First-principles data

formula & case & theory & remark & initial-state contribution to the O 1s binding energy shift from the average over O atoms in the defect-free film [eV] & O 1s binding energy shift in the initial-state approximation, relative to the same atom without the defect [eV] \\
\hline
non-crystalline InGaZnO4 & O atom (bonded to 2 In, 1 Ga and 1 Zn; 3.55 Å from the defect) at an O vacancy holding one H (charge +1; as H on metal; the missing O was bonded to 1 In and 3 Ga; nearest metals Ga at 2.0 Å, Ga at 2.3 Å, Ga at 2.4 Å, In at 2.5 Å and Ga at 3.7 Å) & r²SCAN & not checked against measurements; a learned potential made the glass; without the cell's charged background, about 0.2 eV higher per unit of positive charge; with the core hole its sign may differ & -0.22 & 0.12 \\